Mg2CdS2Se (Cmc2_1, no. 36) by AM05 -> reciprocal of the direction-averaged inverse hole effective mass 0.621 m_e
SnZnTe2 (P3m1) by r2SCAN+rVV10 -> reciprocal of the direction-averaged inverse hole effective mass 0.224 m_e
Ca2CN2BrI (Cm, no. 8) by DFT-PBEsol (remark: doubtful) -> reciprocal of the direction-averaged inverse hole effective mass 0.884 m_e
K2GeClBr3 (Immm) by DFT-PBEsol -> reciprocal of the direction-averaged inverse hole effective mass 0.138 m_e
Y4GaN5 (Immm, no. 71) by optB88-vdW -> reciprocal of the direction-averaged inverse hole effective mass 0.437 m_e
LiRhSe2 (P-3m1, no. 164) by EV93 -> reciprocal of the direction-averaged inverse hole effective mass 0.940 m_e
Ca4NPTe (Cmcm) by r2SCAN+rVV10 -> reciprocal of the direction-averaged inverse hole effective mass 0.356 m_e
Cs2SnBr2Cl2I2 (Fmmm, no. 69) by DFT-PBEsol (remark: doubtful) -> reciprocal of the direction-averaged inverse hole effective mass 0.862 m_e